Computed values

Within r²SCAN, Mo2Pt3Rh3 in Pm, no. 6 is found to have a Mo 4d partial density of states at the Fermi level per eV per Mo atom of 1.48, a Rh 4d partial density of states at the Fermi level per eV per Rh atom of 1.27 and a Pt 5d partial density of states at the Fermi level per eV per Pt atom of 0.74.